the reaction Ru(Me-amd)(CO)2* → Ru(CO)2* + Me-amd* on Ru(10-11), Me-amd: N,N'-dimethylacetamidinate by rev-vdW-DF2 => Ru-N distance in the transition state (breaking bond) 2.69 Å, magnitude of the transition state's imaginary frequency (rigid slab) 219 cm-1, net Bader charge on the adsorbate in the transition state -1.10 e, zero-point correction to the forward barrier -0.03 eV
gas-phase dissociation Mo(NtBu)(NH2) → Mo(NH2) + NtBu by B2GP-PLYP-D3(BJ)//ωB97X-D3(BJ) (remark: not checked against measurements; a structure keeps a stray imaginary mode) => bond dissociation energy at 0 K 5.02 eV
low-density a-InGaZnO4 (ρ = 4.75 g/cm³), O atom (bonded to 2 In and 1 Zn; 3.92 Å from the defect) at interstitial H (charge +1; as a hydroxyl; nearest metals Ga at 2.6 Å, In at 2.8 Å, Ga at 2.9 Å, Zn at 3.0 Å and Zn at 3.4 Å) by r2SCAN (remark: not checked against measurements; a learned potential made the glass; without the cell's charged background, about 0.2 eV higher per unit of positive charge; with the core hole its sign may differ) => initial-state O 1s binding-energy shift (relative to its element's mean in the defect-free film) 0.18 eV, initial-state O 1s binding-energy shift (relative to the same atom without the defect) 0.11 eV
Rb4Au7Sn2 [R-3m], DFT-r2SCAN optimised crystal structure by HSE06 => ballistic conductance per area (across the (0001) plane) 0.199 ×10¹⁵ S/m², ballistic conductance per area (across the (10-10) plane) 0.137 ×10¹⁵ S/m², ballistic conductance per area (across the (11-20) plane) 0.135 ×10¹⁵ S/m², ballistic conductance per area (across the (10-11) plane) 0.139 ×10¹⁵ S/m²
gas-phase dissociative ionization e⁻ + Si(NMe2)(OMe)2 → Si(OMe)2 + NMe2⁺ + 2 e⁻ by r2SCAN-D4//ωB97X-D3(BJ) (remark: not checked against measurements; a ground state's spin is unsure; the ion is taken intact, though it has a lower isomer) => thermochemical threshold energy at 0 K 10.61 eV
SiMe3(OEt) adsorbed on hydroxylated monoclinic ZrO2(-111), with 4.5 bridging OH per nm², undissociated, 0.75 molecules/nm² by rev-vdW-DF2//r2SCAN+rVV10 (remark: not checked against measurements; a bond of the surface opens) => adsorption energy (negative if bound) -0.82 eV
Zr(NMe2)4 adsorbed on Si(100)-(2×1), with one Cl on each dimer atom, undissociated, 0.85 molecules/nm² by HSE06-D3//r2SCAN+rVV10 (remark: not checked against measurements; the gap nearly closes, so it's sensitive to the cell and method; at best metastable, as a reacted form is lower in r2SCAN+rVV10) => adsorption energy (negative if bound) -0.67 eV
the aqueous cleavage of the Si-H bond of SiH(SiH3)2-H (a cluster model of silicon) by two HF, 3 further explicit waters, etchant at 1 mol/L, its parts already together, associative path by ωB97M-V/SMD//B3LYP-D4 (remark: this method missed its lab check; in ωB97M-V/SMD it lies below a neighboring minimum, so is no barrier from that side) => Gibbs energy of the second transition state relative to the separated reactants (Si-H breaks and H transfer, 25 °C) 91.0 kJ/mol
Pt(CH3)(CO) adsorbed on Si-terminated PtSi(011) (axes b < a < c) by r2SCAN+rVV10//rev-vdW-DF2 (remark: the same calculation in rev-vdW-DF2 missed its lab check; a pose with a barely broken bond is lower; some starts fell apart, so it may be short-lived) => formation energy (against Pt(s), CH4(g), H2O(g) and H2(g)) 1.92 eV
β-silicon nitride, P–B complex (P_Si–B_Si), charge +1, spin 1/2, about C1 symmetry, nucleus: Si with 4 N at 1.72 to 1.77 Å, 3.25 Å from the atom with the most spin by r2SCAN on HSE06 geometries => net spin on the atom (in its Voronoi cell) 0.000 electrons
oxygen-vacancy–fluorine complex near the interface of an amorphous Al2O3 film on amorphous InGaZnO4, depth in a-InGaZnO4 = 1.6 Å, relative to interface 2 by HISS (remark: one site in one model; not checked against measurements) => binding energy (positive if bound) relative to a free F atom (Fermi level at the CBM of amorphous InGaZnO4) 5.09 eV
Ti2AlC [P63/mmc], Ru diffusion via vacancies, Al-site substitutional–vacancy pair, vacancy also on the Al site by PBEsol on r2SCAN geometries (remark: not checked against measurements; a lower path may be missing; activation energies built on it missed their lab check) => migration barrier (within the (001) plane) 0.90 eV, top of the highest hop in which the guest moves (above the lowest guest-vacancy pair) 0.48 eV
gas-phase reaction AlF(OH)2 → AlF(OH) + OH by a collision-limit estimate on CCSD(T)//PBE0-D3(BJ) (remark: not checked against measurements) => log10 of an upper bound on the high-pressure rate constant in s⁻¹ (200 °C) -41.2, log10 of an upper bound on the high-pressure rate constant in s⁻¹ (300 °C) -30.9, log10 of an upper bound on the high-pressure rate constant in s⁻¹ (400 °C) -23.7
Ti(OtBu)4 adsorbed on bare C54-TiSi2(001), undissociated, 0.64 molecules/nm² by rev-vdW-DF2 (remark: partly dissociated, with a bond stretched by over 18%; the thin slab distorts; the surface is metastable, as it has a lower form) => shortest bond from adsorbate O to surface Ti 1.97 Å
RuCpEt(CO)2 adsorbed on TiN(111), with a full layer of NH in the places of the next N, undissociated, 1.08 molecules/nm² by r2SCAN+rVV10 (remark: an idealized termination) => net Bader charge on the adsorbate -0.02 e, work function change on adsorption 0.28 eV
monoclinic hafnium oxide, Fe-for-Hf substitution, charge -2, spin 2, about C1 symmetry, nucleus: O with 2 Hf at 1.98 to 2.05 Å and 1 Fe at 2.09 Å, 2.09 Å from the atom with the most spin by PBEsol on HSE06 geometries => isotropic ¹⁷O hyperfine coupling a -10.9 MHz, axial ¹⁷O hyperfine coupling b (A∥ = a + 2b) -1.74 MHz, quadrupole coupling eQVzz/h of ¹⁷O -1.19 MHz, net spin on the atom (in its Voronoi cell) 0.057 electrons